- CeRuPN (space group No. 129): DFT (r2SCAN) ħω_p (r²SCAN) 2.47 eV, r2SCAN resistivity of a square wire of width 8 nm at 300 K 44.1 μΩ·cm, ρ$_{ph}$(77 K) from Ziman's formula with r2SCAN 4.75 μΩ·cm, phonon-limited temperature coefficient of resistivity α (r2SCAN, 300 K) 0.39 % per K, Drude relaxation time at 300 K (r2SCAN) 22.3 fs, ratio of the largest to the smallest principal resistivity 11.98
- MgRhH (space group No. 139): DFT (r2SCAN) ħω_p (r²SCAN) 3.74 eV, r2SCAN resistivity of a square wire of width 8 nm at 300 K 20.7 μΩ·cm, ρ$_{ph}$(77 K) from Ziman's formula with r2SCAN 1.20 μΩ·cm, phonon-limited temperature coefficient of resistivity α (r2SCAN, 300 K) 0.428 % per K, Drude relaxation time at 300 K (r2SCAN) 33.6 fs, ratio of the largest to the smallest principal resistivity 1.86